| crystal | symmetry | case | functional | remark | result |
|---|---|---|---|---|---|
| NbPt$_3$ | Fmmm | - | r2SCAN+rVV10 | - | DOS near E$_F$ (about ±0.4 eV) 0.511 states/eV per atom |
| Mg$_2$ScAl$_3$O$_8$ | Cm | - | DFT-r2SCAN | without LO-TO splitting | ω$_{max}$(Γ) 789 cm-1 |
| InSnSb | P3m1 | - | DFT-HSE06 | without LO-TO splitting | ω$_{max}$(Γ) 129 cm-1 |
| Ag$_2$SeO$_4$ | Fddd | - | DFT-PBEsol | without LO-TO splitting | ω$_{max}$(Γ) 798 cm-1 |
| CuGeAsTe | R3m | - | DFT-HSE06 | - | volume 24.6 Å^3/atom |
| La$_2$AuAg$_3$ | Pmm2 | under 4 GPa | DFT-HSE06 | - | volume 23.5 Å^3/atom |
| AgAl3 | Pmmm | - | DFT (LDA) | - | volume 15.9 Å^3/atom |
| V7Ru | Im-3m | - | MACE-MPA-0 (machine-learned potential) | - | lowest ω$_{opt}$(Γ) (< 0 if imaginary) 166.8 cm-1 |